IrNiSn4 in R-3m; HSE06; density of states within about 0.2 eV of the Fermi energy: 0.297 states/eV per atom
NbTiGe in #59, lattice parameters set to TiMoGe values; r²SCAN; density of states within about 0.2 eV of the Fermi energy: 0.673 states/eV per atom